Formula, Space group, Theory, Atomic volume [Å^3/atom]
La2MgS3, P-3m1, r2SCAN+rVV10, 22.8
(NH4)2K10LiZn6RhF28, P1, r2SCAN+rVV10, 12.3
Pt2HfO6, P-31m, r²SCAN, 11.4
BeGaAsTe, Pna21, r2SCAN+rVV10, 22.4